Compound, Symmetry, Functional, Calculated VBM–CBM gap [eV], experimental value
Sr₂₇Se₂₀S₆, #225, r2SCANh, 0.72, -
MgGeP2, I-42d, hybrid DFT (HSE06), 2.11, "MgGeP2 (sphalerite, F-43m): band gap = 2.0 eV"
Ba₂Sb₂Te₃, #166, HSE06 with spin-orbit coupling, 0.55, -
Cs₂AuBi, #63, hybrid DFT (HSE06), 1.34, -
MnO, R-3m, r2SCAN+U, 2.10, MnO (Fm-3m): band gap = 3.7 eV
Cu2GeSiO6, Pmmn, r2SCAN+U, 2.68, -
Co₂FeSbO₆, #146, r2SCAN+U, 1.97, -
ordered CdTe₀.₅Se₀.₅, #26, hybrid DFT (HSE06), 1.44, -
HgBeSe₂, #92, r2SCAN+rVV10, 1.55, -
Ti₄CO₂, #166, r2SCAN+rVV10, 0.00, -
Ca₂PdZrO₆, #14, DFT (r2SCAN), 1.58, -
RbBC₈, #189, r2SCAN+rVV10, 0.47, -